Simulation summary

[DFT-PBEsol] InScS2 (space group P2): mean Sc-site bond distance (CN = 2) = 2.470 Å
[HISS] Bi4As2O3 (space group P-3m1): calculated VBM–CBM gap = 0.30 eV
[SevenNet-0 (machine-learned potential)] MgIn2SiN4 (space group I-42m): compression modulus = 137 GPa
[DFT-PBEsol] Sr2AsBr (space group R-3m): Debye characteristic temperature from elastic data = 217.4 K